Computed values

| Compound | Space group | Method | Result |
|---|---|---|---|
| Rb3Mn2S4 | C2/c | r2SCAN+rVV10 | Mn 3d projected DOS at the Fermi level (states/eV per Mn atom) 0.58; S 3p projected DOS at the Fermi level (states/eV per S atom) 0.50 |
| Ba2CoTaO6 | I4/mmm | r2SCAN+U | energy offset ΔE to the next same-spin valence band 0.00 eV |
| hexagonal ScCoAl | P6̄2m | r2SCAN | Sc 3d projected DOS at the Fermi level (states/eV per Sc atom) 0.50; Co 3d projected DOS at the Fermi level (states/eV per Co atom) 0.60; Al 3p projected DOS at the Fermi level (states/eV per Al atom) 0.41 |
| LaPdGe3 | I4mm | r2SCAN | E_f -0.71 eV per atom |
| rhombohedral MgHfZn₁₇ | R3m | r2SCAN | intraband plasma frequency 3.90 eV; RMS Fermi velocity 6.56 ×10⁵ m/s; product of resistivity and mean free path 22.7 ×10⁻¹⁶ Ω m²; minimum plasma frequency 3.85 eV; max. plasma freq. 3.99 eV; best-axis ρλ 22.5 ×10⁻¹⁶ Ω m² |
| rhombohedral AuRhF₆ | R3̄ | r2SCAN | magnitude of the spin contribution to the gold magnetic moment in the presence of SOC 0.80 μ_B; magnitude of the spin contribution to the rhodium magnetic moment in the presence of SOC 0.31 μ_B; total spin magnetic moment with spin-orbit coupling 1.93 μB per formula unit |
| triclinic C₄₀H₂₄F₄N₂O₈Ru₂ | P1̄ | r2SCAN+rVV10 | mean Bader charge on nitrogen atoms -1.27 e; mean Bader charge on hydrogen atoms 0.08 e; mean Bader charge on ruthenium atoms 1.27 e; mean Bader charge on carbon atoms 0.26 e; mean Bader charge on oxygen atoms -1.19 e; mean Bader charge on fluorine atoms -0.69 e |
| monoclinic C₃H₈N₂S₂ | P2₁/c | r2SCAN+rVV10 shifted to the HSE06 gap | refractive index at 35° from [001] at a wavelength of 589 nm 1.71; refractive index n at 36° from [100] (λ = 589 nm) 1.99; real part of the refractive index for E ∥ b at 589 nm 2.02 |